Simulation summary

formula	case	functional	remark	mixing enthalpy ΔH_mix with respect to SnSSe and SnSTe in the same 2D structure [meV per atom]
Sn2S2TeSe	2D slab	SevenNet-l3i5 (machine-learned potential)	doubtful: the cell and its end members may not have kept one structure	1.883